First-principles data

1. amorphous In-Ga-Zn oxide (In:Ga:Zn = 5:1:3), In atom (bonded to 5 O; 3.67 Å from the defect) at an O vacancy (charge +2; the missing O was bonded to 1 In, 1 Ga and 1 Zn; nearest metals Ga at 1.8 Å, Zn at 2.1 Å, In at 2.4 Å, Zn at 3.3 Å and In at 3.4 Å): DFT (r2SCAN) (remark: not checked against measurements; a learned potential made the glass; without the cell's charged background, about 0.2 eV higher per unit of positive charge; with the core hole its sign may differ) In 1s binding energy shift without final-state effects, relative to the In average in the defect-free film 0.10 eV, initial-state contribution to the In 1s binding energy shift, referenced to the same atom with no defect present 0.06 eV
2. amorphous In-Zn oxide (In:Zn = 5:1), In atom (bonded to 6 O; 3.82 Å from the defect) (the higher in shift of 2 such) at an O vacancy (charge 0; the missing O was bonded to 3 In; nearest metals In at 2.3 Å, In at 2.3 Å, In at 2.4 Å, In at 2.8 Å and In at 3.2 Å): DFT (r2SCAN) (remark: not checked against measurements; a learned potential made the glass; with the core hole its sign may differ) In 1s binding energy shift without final-state effects, relative to the In average in the defect-free film -0.02 eV, initial-state contribution to the In 1s binding energy shift, referenced to the same atom with no defect present 0.25 eV